Simulation summary

HSE06 hybrid DFT run on polar orthorhombic HfO₂ (#29), Si-Mg pair (SiHf–MgHf) (remark: some electrons of Mg_Hf–Si_Hf(-4) may be the host's own; Mg_Hf–Si_Hf(-4) may not be converged) finished: binding energy (positive if they attract) (Fermi level at the conduction band's bottom) = -0.26 eV
HSE06 hybrid DFT run on alpha-quartz SiO₂, Mg-As pair (MgSi–AsSi) finished: binding energy (positive if they attract) (Fermi level at mid-gap) = 2.66 eV